P-for-Si substitution at the (103)[010] symmetric tilt grain boundary in WSi₂ with the C11b structure, solute concentration at the boundary of 1 atom/1.00 nm²; RPBE (remark: not checked against measurements); minimum segregation energy over all sites, relative to a substitutional site in bulk WSi₂ (negative if bound): -0.20 eV
Si-site C at the commensurate tetragonal WSi₂(110)/TiN(111) heterointerface, Ti-terminated on the TiN side, one solute atom per 0.71 nm², with TiN strained 1.2% and 0.4% to fit a 4:9 surface-cell match at 0.2° rotation; RPBE (remark: not checked against measurements; an idealized interface, with no sites tried inside the TiN; the solute relaxes over 1 Å off that site); minimum segregation energy over all sites, relative to a substitutional site in bulk WSi₂ (negative if bound): -1.85 eV
W substituting for Si at the coincidence interface of tetragonal WSi2(110) with Si-terminated 3C-SiC(111), substituting on the most open Si site, one antisite atom per 0.71 nm², matched at 4:9 surface cells, rotated by 0.2°, SiC strained by -1.7% and -2.5%; r2SCAN meta-GGA (remark: not checked against measurements; an idealized interface, with no sites tried inside the SiC); segregation energy relative to a substitutional site in bulk WSi₂ (negative = favorable segregation): -3.27 eV